Ba2ScPt4Ga3 (P-4m2) was studied in r2SCAN meta-GGA, where its Ba 5d partial density of states at the Fermi level per eV per Ba atom equals 0.56, its Sc 3d partial density of states at the Fermi level per eV per Sc atom equals 0.77, its Pt 5d partial density of states at the Fermi level per eV per Pt atom equals 0.30, its Ga 4s partial density of states at the Fermi level per eV per Ga atom equals 0.069 and its Ga 4p partial density of states at the Fermi level per eV per Ga atom equals 0.56. Within r²SCAN+U, Na2SrV3O9 (P21/c) is found to have an average net Bader charge per Na atom of 0.90 e, an average net Bader charge per Sr atom of 1.65 e, an average net Bader charge per V atom of 2.23 e and an average net Bader charge per O atom of -1.13 e. Within r2SCAN meta-GGA, CuNi3CaB (P6/mmm) is found to have a distance between the nearest nickel and boron atoms of 2.00 Å, a distance between the nearest nickel and copper atoms of 2.49 Å, a distance between the nearest calcium and nickel atoms of 2.87 Å and a distance between the nearest calcium and copper atoms of 2.92 Å. Within r2SCAN meta-GGA, AgAuZn14 (Amm2) is found to have a plasma energy of 7.05 eV, a Fermi velocity vF (rms) of 11.5 ×10⁵ m/s, a ρ·λ of 12.3 ×10⁻¹⁶ Ω m², a lowest Drude plasma frequency of 6.91 eV, a highest plasma frequency ωp in any direction of 7.26 eV and a ρλ along the most favorable axis of 11.6 ×10⁻¹⁶ Ω m². Within r²SCAN+rVV10 shifted to the HSE06 gap, GaMgLa3Se7 (P63) is found to have an ordinary refractive index at 589 nm of 2.86 and a refractive index nc at 589 nm of 2.85. Ag4Sc3Ge4 (Immm) was studied in r2SCAN meta-GGA, where its (ρλ)_max (worst transport axis) equals 62.4 ×10⁻¹⁶ Ω m². Within r²SCAN+rVV10 shifted to the HSE06 gap, Fr2SeCl4 (I4/mmm) is found to have a photon energy hν at the 1 per micron onset of direct absorption of 4.76 eV, a computed absorption threshold measured from the band-gap energy of 1.29 eV, a photon energy hν at the 10 per micron onset of direct absorption of 4.79 eV, an α_direct at λ = 589 nm of 0.00 per μm and an ideal solar cell efficiency for a 0.5 μm thick absorber with direct absorption only of 0.3 %. Fe2YGe2 (I4/mmm) was studied in r2SCAN meta-GGA, where its m(Fe) equals 2.77 μ_B and its m(Ge) equals -0.05 μ_B. NbKRbBr6 (P-31c) was studied in r²SCAN+rVV10, where its formation energy from the elements equals -1.43 eV atom⁻¹. Within r2SCAN meta-GGA, GaPt3La2Ge4 (P-4m2) is found to have a formation energy from the elements of -0.95 eV atom⁻¹. Ga2SbOCl7 (P21/m) was studied in r²SCAN+rVV10, where its abs(CQ) for Sb equals 422 MHz, its max. NQR freq. (Sb) equals 118 MHz, its O-site Vzz equals -9.91 ×10²¹ V/m², its O-site field-gradient asymmetry parameter equals 0.30, its abs(CQ) for O equals 6.13 MHz and its max. NQR freq. (O) equals 1.81 MHz. Within r2SCAN meta-GGA, Fe9Hf2La (R-3m) is found to have a volume of 14.9 Å3/atom.